Cu2Pt2Ru3IrO16 (Imm2) was studied in DFT (r2SCAN), where its enthalpy of formation equals -0.9 eV/atom.